Simulation summary

Q: What does r²SCAN+rVV10 give for a surface Si atom (bonded to 4 Ni and Si, and to N of the adsorbate; 0.2 Å above the adsorbate-free surface's top heavy atom) beside intact adsorbed SiMe3(NHSiMe3) on bare (010) surface of NiSi (space group Pnma, b < a and b < c) (adsorption density 0.44 nm⁻²) (remark: the thin slab distorts; the surface is metastable, as it has a lower form; at best metastable, as a reacted form is lower)?
A: The minimum Si–Ni bond length is 2.27 Å, the distance from Si to its farthest bonded Ni neighbor is 2.43 Å, the Si–Si bond length is 2.51 Å and the r(Si_surf–N_ads) is 2.03 Å.